{"compound": "TiS2", "space_group": "P63mc", "method": "r2SCAN+rVV10", "remark": "has imaginary modes", "minimum phonon frequency (negative if imaginary) [cm-1]": -41}
{"compound": "sodium closo-dodecaborate", "space_group": "P2_1/c", "method": "DFT (r2SCAN)", "position of the strongest infrared absorption band [cm-1]": 2578, "highest infrared intensity among the vibrational modes [km/mol]": 874, "summed IR intensity ΣI_IR [km/mol]": 4310, "highest polar longitudinal optical phonon frequency [cm-1]": 2593}
{"compound": "Sr5SnSe6", "space_group": "C2/m", "system": "n-type conduction", "method": "r2SCAN+SOC", "thermopower at 900 K for a doping level of 1e+18 cm⁻³ [μV K⁻¹]": -635, "thermopower at 900 K for a doping level of 1e+19 cm⁻³ [μV K⁻¹]": -438, "thermopower at 900 K for a doping level of 1e+20 cm⁻³ [μV K⁻¹]": -244, "thermopower at 900 K for a doping level of 1e+21 cm⁻³ [μV K⁻¹]": -77}
{"compound": "YAgCr2O8", "space_group": "I-4", "method": "DFT (r2SCAN)", "powder d_eff [pm/V]": 17.7, "maximum SHG coefficient d for parallel pump and harmonic polarizations [pm/V]": 24.2, "Miller's delta [pm/V]": 0.171}
{"compound": "CrOSe", "space_group": "C2/m", "method": "DFT (r2SCAN)", "average vibrational frequency of the chromium atoms [cm-1]": 260, "average vibrational frequency of the oxygen atoms [cm-1]": 427, "average vibrational frequency of the selenium atoms [cm-1]": 162}
{"compound": "Ti5P3", "space_group": "Pnma", "method": "DFT-PBEsol", "energy below which phonons contribute half of the electrical resistivity at 77 K [meV]": 18}
{"compound": "SnSbBS4", "space_group": "P2_1", "method": "DFT (r2SCAN)", "remark": "signs depend on the cell's orientation", "d16 coefficient for second-harmonic generation [pm/V]": 6.06, "d23 coefficient for second-harmonic generation [pm/V]": -1.64, "d22 coefficient for second-harmonic generation [pm/V]": 1.57, "d14 coefficient for second-harmonic generation [pm/V]": 1.22}
{"compound": "ordered InSb0.125As0.875", "space_group": "F-43m", "system": "indium 3d core state, reference: indium, in space group 139", "method": "DFT (r2SCAN)", "binding energy with respect to E_F [eV]": 443.94, "core-level binding energy shift [eV]": 0.04, "initial-state component of the XPS chemical shift [eV]": -0.33, "screening correction to the initial-state core-level shift [eV]": 0.37}
{"compound": "BeCdGe2As4", "space_group": "I-4", "system": "at 300 K", "method": "DFT (r2SCAN)", "phonon frequency below which 50% of the heat is carried [cm-1]": 41, "phonon frequency below which 90% of the heat is carried [cm-1]": 97}
{"compound": "Ca4Al3CrSiBO14", "space_group": "P1", "method": "r2SCAN+U and HSE06", "position of the strongest infrared absorption band [cm-1]": 732, "highest infrared intensity among the vibrational modes [km/mol]": 1399, "summed IR intensity ΣI_IR [km/mol]": 17097, "highest polar longitudinal optical phonon frequency [cm-1]": 1109}
{"compound": "NiFeTeO6", "space_group": "P42nm", "method": "hybrid DFT (HSE06)", "ε_inf": 6.90, "refr. index": 2.63, "Δn": 0.647, "normal-incidence reflectance below the band gap": 0.201, "electronic polarisability [Å³ per formula unit]": 15.0}
{"compound": "Ca2Pd3O8", "space_group": "C2/m", "method": "DFT (r2SCAN)", "mean on-site interatomic force constant (IFC) for Ca [N/m]": 132, "mean on-site interatomic force constant (IFC) for Pd [N/m]": 591, "mean on-site interatomic force constant (IFC) for O [N/m]": 218}
{"compound": "SrAg2P4O12", "space_group": "P4/nbm", "method": "DFT (r2SCAN)", "Froehlich coupling parameter of the electron polaron": 2.89, "E_b (electron polaron) [meV]": 139, "polaron-renormalized electron effective mass [m_e]": 0.90, "effective LO phonon energy ħω_LO [meV]": 46}
{"compound": "CaV4O10", "space_group": "Pmm2", "method": "r2SCAN+U and HSE06", "largest longitudinal component of the piezoelectric stress tensor in any direction [C/m2]": 0.12, "max. longitudinal piezo coefficient d [pC/N]": 3.0, "max. piezo charge constant d (shear mode) [pC/N]": 7.7, "absolute hydrostatic piezoelectric constant d_h [pC/N]": 2.5, "maximum longitudinal piezoelectric voltage coefficient g_33* [mV m/N]": 53.7, "(k_t²)_max [%]": 0.6}
{"compound": "Sr3CoInO6", "space_group": "R-3c", "method": "r2SCAN+U", "position of the strongest infrared absorption band [cm-1]": 474, "highest infrared intensity among the vibrational modes [km/mol]": 1453, "summed IR intensity ΣI_IR [km/mol]": 6175, "highest polar longitudinal optical phonon frequency [cm-1]": 596}
{"compound": "barium diselenide", "space_group": "C2/c", "method": "r2SCAN and r2SCAN+rVV10", "highest polar longitudinal optical phonon frequency [cm-1]": 159}